Computed values

Q: What does DFT-PBEsol give for Ni2GaBi [Pmc21]?
A: The enthalpy of formation is -0.11 eV per atom.

Q: What does DFT-r2SCAN give for SnSiC2 [P-4m2]?
A: The alloy formation enthalpy from the F-43m parent compounds SiC and SnC is 117.5 meV atom⁻¹.